Computed values

When LaRbS₂ (R3̄m) is calculated with r2SCAN+rVV10, the net magnetic moment is 0.0 μB per atom.
When AcCd₂Lu (Fm3̄m) is calculated with PBE, the net magnetic moment is 0.0 μB per atom.
We ran r2SCAN on HgF2 (Fm-3m) and found that its net magnetic moment is 0.0 μB per atom.
We ran r2SCAN on GaO₆RbSi₂ (C222₁) and found that its net magnetic moment is 0.0 μB per atom.
When PbHgSeS (P3m1) is calculated with HSE06+D3, the net magnetic moment is 0.0 μB per atom.
We ran r2SCAN+rVV10 on Li2CeBr4Cl2 (C2/m) and found that its net magnetic moment is 0.0 μB per atom.
We ran r2SCAN on Th3IrAl3Si2 (P-62m) and found that its net magnetic moment is 0.0 μB per atom.
When WOsB4 (P-6m2) is calculated with r2SCAN, the net magnetic moment is 0.0 μB per atom.
When BiLu₂O₄Zr (P4/mmm) is calculated with r2SCAN, the net magnetic moment is 0.0 μB per atom.
We ran r2SCAN+rVV10 on Hf2CoIrBi2 (I-42d) and found that its net magnetic moment is 0.0 μB per atom.
When Cl₂RbTl (P4/mmm) is calculated with r2SCAN+rVV10, the net magnetic moment is 0.0 μB per atom.
We ran r2SCAN on RbOCN (rubidium cyanate) (Cmc2₁) and found that its net magnetic moment is 0.0 μB per atom.
We ran r2SCAN on Al₂BeTi₂ (I4/mmm) (remark: the magnetic order is undecided) and found that its net magnetic moment is 0.2 μB per atom.
We ran r2SCAN on C₆F₆Na₄O₁₂Sn₄ (P1̄) and found that its net magnetic moment is 0.0 μB per atom.
When HSnYZn (P3m1) is calculated with r2SCAN, the net magnetic moment is 0.0 μB per atom.
We ran PBEsol on CsIr2As2 (I4/mmm) and found that its net magnetic moment is 0.0 μB per atom.